{"compound": "HfZrO4", "space_group": "Pc, no. 7", "system": "tungsten replacing hafnium paired with the hydrogen interstitial (W_{Hf}–H_{i}), net magnetization 2 μB (q = +1), 1 μB (q = 0), metastable geometry for q = +1", "method": "HSE06", "remark": "a lower electronic state was found; such values missed their lab check", "lattice relaxation energy in charge state +1, starting from the relaxed structure of charge state 0 [eV]": 3.13}
{"compound": "AlN", "system": "tungsten replacing aluminum (WAl), N↑ − N↓ equivalent to 4 μB at q = -1 and 5 μB at q = -2", "method": "HSE06", "remark": "such values missed their lab check", "lattice relaxation energy in charge state -1, starting from the relaxed structure of charge state -2 [eV]": 1.01, "dimensionless Huang–Rhys coupling constant S for the defect relaxing in charge state -1 from its charge -2 geometry": 46, "effective mode energy in charge state -1, one-dimensional -1/-2 configuration coordinate [meV]": 18, "lattice relaxation energy in charge state -2, starting from the relaxed structure of charge state -1 [eV]": 0.90, "dimensionless Huang–Rhys coupling constant S for the defect relaxing in charge state -2 from its charge -1 geometry": 38, "effective mode energy in charge state -2, one-dimensional -1/-2 configuration coordinate [meV]": 19}
{"compound": "sapphire (Al2O3)", "system": "native aluminum interstitial (Al_{i}), N↑ − N↓ equivalent to 0 μB at q = +3 and 1 μB at q = +2", "method": "HSE06", "remark": "one charge is never the lowest (negative U); from an extrapolated curve; such values missed their lab check", "lattice relaxation energy in charge state +2, starting from the relaxed structure of charge state +3 [eV]": 2.38, "dimensionless Huang–Rhys coupling constant S for the defect relaxing in charge state +2 from its charge +3 geometry": 39}
{"compound": "3C-SiC", "space_group": "F-43m", "system": "Ag on Si's site, net spin 2 μB at charge -1 and 1 μB at charge -2", "method": "DD-r²SCAN", "remark": "the spin is unsure; such values missed their lab check", "lattice relaxation energy in charge state -1, starting from the relaxed structure of charge state -2 [eV]": 0.26, "dimensionless Huang–Rhys coupling constant S for the defect relaxing in charge state -1 from its charge -2 geometry": 4.0, "effective mode energy in charge state -1, one-dimensional -1/-2 configuration coordinate [meV]": 55, "lattice relaxation energy in charge state -2, starting from the relaxed structure of charge state -1 [eV]": 0.27, "dimensionless Huang–Rhys coupling constant S for the defect relaxing in charge state -2 from its charge -1 geometry": 4.0, "effective mode energy in charge state -2, one-dimensional -1/-2 configuration coordinate [meV]": 58}
{"compound": "monoclinic HfO2", "space_group": "P21/c", "system": "Si on Hf's site next to W on Hf's site, net spin 2 μB at charge -2 and 1 μB at charge -3, in a metastable form at charge -2", "method": "r2SCAN", "remark": "the pair isn't bound at some charges; one charge would lose its carrier to a band; from an extrapolated curve; such values missed their lab check", "lattice relaxation energy in charge state -3, starting from the relaxed structure of charge state -2 [eV]": 0.60, "dimensionless Huang–Rhys coupling constant S for the defect relaxing in charge state -3 from its charge -2 geometry": 15}
{"compound": "h-BN", "system": "boron vacancy (VB), net magnetization 1 μB (q = -2), 0 μB (q = -3), metastable geometry for q = -3", "method": "DD-r²SCAN", "remark": "an unsure charge correction; such values missed their lab check", "lattice relaxation energy in charge state -2, starting from the relaxed structure of charge state -3 [eV]": 0.65, "dimensionless Huang–Rhys coupling constant S for the defect relaxing in charge state -2 from its charge -3 geometry": 16, "effective mode energy in charge state -2, one-dimensional -2/-3 configuration coordinate [meV]": 36, "lattice relaxation energy in charge state -3, starting from the relaxed structure of charge state -2 [eV]": 0.56, "dimensionless Huang–Rhys coupling constant S for the defect relaxing in charge state -3 from its charge -2 geometry": 14, "effective mode energy in charge state -3, one-dimensional -2/-3 configuration coordinate [meV]": 33}
{"compound": "InGaZnO4", "space_group": "P2/m, no. 10", "system": "lithium replacing zinc paired with the fluorine interstitial (Li_{Zn}–F_{i}), no cation disorder, net spin moment 3 μB in charge state +1 and 2 μB in charge state 0, charge state 0 being a metastable configuration", "method": "HISS", "remark": "the same atoms are lower as another defect; from an extrapolated curve; such values missed their lab check", "lattice relaxation energy in charge state +1, starting from the relaxed structure of charge state 0 [eV]": 1.22, "dimensionless Huang–Rhys coupling constant S for the defect relaxing in charge state +1 from its charge 0 geometry": 43}
{"compound": "GaN", "system": "oxygen replacing nitrogen paired with a gallium vacancy (ON–VGa), N↑ − N↓ equivalent to 1 μB at q = -1 and 0 μB at q = -2", "method": "HISS", "remark": "such values missed their lab check", "lattice relaxation energy in charge state -1, starting from the relaxed structure of charge state -2 [eV]": 0.71, "dimensionless Huang–Rhys coupling constant S for the defect relaxing in charge state -1 from its charge -2 geometry": 16, "effective mode energy in charge state -1, one-dimensional -1/-2 configuration coordinate [meV]": 39, "lattice relaxation energy in charge state -2, starting from the relaxed structure of charge state -1 [eV]": 0.75, "dimensionless Huang–Rhys coupling constant S for the defect relaxing in charge state -2 from its charge -1 geometry": 16, "effective mode energy in charge state -2, one-dimensional -1/-2 configuration coordinate [meV]": 42}
{"compound": "anatase TiO2", "space_group": "I41/amd", "system": "N on O's site, net spin 0 μB at charge +1 and 1 μB at charge 0, in a metastable form at charge +1", "method": "HISS", "remark": "one charge is never the lowest (negative U); a lower electronic state was found; such values missed their lab check", "lattice relaxation energy in charge state +1, starting from the relaxed structure of charge state 0 [eV]": 1.07, "dimensionless Huang–Rhys coupling constant S for the defect relaxing in charge state +1 from its charge 0 geometry": 20, "effective mode energy in charge state +1, one-dimensional +1/0 configuration coordinate [meV]": 46, "lattice relaxation energy in charge state 0, starting from the relaxed structure of charge state +1 [eV]": 1.20, "dimensionless Huang–Rhys coupling constant S for the defect relaxing in charge state 0 from its charge +1 geometry": 21, "effective mode energy in charge state 0, one-dimensional +1/0 configuration coordinate [meV]": 51}
{"compound": "Si", "system": "gallium at a substitutional site paired with indium at a substitutional site (GaSi–InSi), N↑ − N↓ equivalent to 0 μB at q = 0 and 1 μB at q = -1", "method": "r2SCAN", "remark": "such values missed their lab check", "lattice relaxation energy in charge state 0, starting from the relaxed structure of charge state -1 [eV]": 0.13, "dimensionless Huang–Rhys coupling constant S for the defect relaxing in charge state 0 from its charge -1 geometry": 7.6, "effective mode energy in charge state 0, one-dimensional 0/-1 configuration coordinate [meV]": 17, "lattice relaxation energy in charge state -1, starting from the relaxed structure of charge state 0 [eV]": 0.17, "dimensionless Huang–Rhys coupling constant S for the defect relaxing in charge state -1 from its charge 0 geometry": 7.9, "effective mode energy in charge state -1, one-dimensional 0/-1 configuration coordinate [meV]": 22}
{"compound": "beta-Ga2O3", "space_group": "C2/m", "system": "C on O's site next to a vacancy of O, on the O site with 3 Ga neighbours at a mean 1.91 Å and the O site with 4 Ga neighbours at a mean 2.01 Å, net spin 1 μB at charge +1 and 0 μB at charge 0, in a metastable form at charge 0", "method": "r2SCAN", "remark": "one charge is never the lowest (negative U); a lower electronic state was found; such values missed their lab check", "lattice relaxation energy in charge state +1, starting from the relaxed structure of charge state 0 [eV]": 1.43, "dimensionless Huang–Rhys coupling constant S for the defect relaxing in charge state +1 from its charge 0 geometry": 46, "effective mode energy in charge state +1, one-dimensional +1/0 configuration coordinate [meV]": 27, "lattice relaxation energy in charge state 0, starting from the relaxed structure of charge state +1 [eV]": 0.92, "dimensionless Huang–Rhys coupling constant S for the defect relaxing in charge state 0 from its charge +1 geometry": 31, "effective mode energy in charge state 0, one-dimensional +1/0 configuration coordinate [meV]": 23}
{"compound": "ZnO", "system": "ruthenium replacing zinc (RuZn), N↑ − N↓ equivalent to 5 μB at q = +1 and 4 μB at q = 0", "method": "DD-r²SCAN", "remark": "such values missed their lab check", "lattice relaxation energy in charge state +1, starting from the relaxed structure of charge state 0 [eV]": 0.85, "dimensionless Huang–Rhys coupling constant S for the defect relaxing in charge state +1 from its charge 0 geometry": 16, "effective mode energy in charge state +1, one-dimensional +1/0 configuration coordinate [meV]": 48, "lattice relaxation energy in charge state 0, starting from the relaxed structure of charge state +1 [eV]": 0.85, "dimensionless Huang–Rhys coupling constant S for the defect relaxing in charge state 0 from its charge +1 geometry": 17, "effective mode energy in charge state 0, one-dimensional +1/0 configuration coordinate [meV]": 45}
{"compound": "rutile SnO2", "space_group": "P42/mnm, no. 136", "system": "carbon replacing oxygen (CO), N↑ − N↓ equivalent to 0 μB at q = 0 and 1 μB at q = -1", "method": "DD-r²SCAN", "remark": "one charge is never the lowest (negative U); a lower electronic state was found; such values missed their lab check", "lattice relaxation energy in charge state 0, starting from the relaxed structure of charge state -1 [eV]": 0.86, "dimensionless Huang–Rhys coupling constant S for the defect relaxing in charge state 0 from its charge -1 geometry": 20, "effective mode energy in charge state 0, one-dimensional 0/-1 configuration coordinate [meV]": 35, "lattice relaxation energy in charge state -1, starting from the relaxed structure of charge state 0 [eV]": 0.87, "dimensionless Huang–Rhys coupling constant S for the defect relaxing in charge state -1 from its charge 0 geometry": 20, "effective mode energy in charge state -1, one-dimensional 0/-1 configuration coordinate [meV]": 36}
{"compound": "alpha-quartz SiO2", "space_group": "P3221, no. 154", "system": "technetium replacing silicon (TcSi), N↑ − N↓ equivalent to 4 μB at q = -1 and 3 μB at q = -2", "method": "DD-r²SCAN", "remark": "such values missed their lab check", "lattice relaxation energy in charge state -1, starting from the relaxed structure of charge state -2 [eV]": 1.08, "dimensionless Huang–Rhys coupling constant S for the defect relaxing in charge state -1 from its charge -2 geometry": 35, "effective mode energy in charge state -1, one-dimensional -1/-2 configuration coordinate [meV]": 23, "lattice relaxation energy in charge state -2, starting from the relaxed structure of charge state -1 [eV]": 1.14, "dimensionless Huang–Rhys coupling constant S for the defect relaxing in charge state -2 from its charge -1 geometry": 34, "effective mode energy in charge state -2, one-dimensional -1/-2 configuration coordinate [meV]": 26}
{"compound": "cubic BAs", "space_group": "F-43m, no. 216", "system": "titanium replacing boron (TiB), N↑ − N↓ equivalent to 1 μB at q = 0 and 2 μB at q = -1", "method": "DD-r²SCAN", "remark": "such values missed their lab check", "lattice relaxation energy in charge state 0, starting from the relaxed structure of charge state -1 [eV]": 0.03, "dimensionless Huang–Rhys coupling constant S for the defect relaxing in charge state 0 from its charge -1 geometry": 1.1, "effective mode energy in charge state 0, one-dimensional 0/-1 configuration coordinate [meV]": 27, "lattice relaxation energy in charge state -1, starting from the relaxed structure of charge state 0 [eV]": 0.03, "dimensionless Huang–Rhys coupling constant S for the defect relaxing in charge state -1 from its charge 0 geometry": 1.1, "effective mode energy in charge state -1, one-dimensional 0/-1 configuration coordinate [meV]": 28}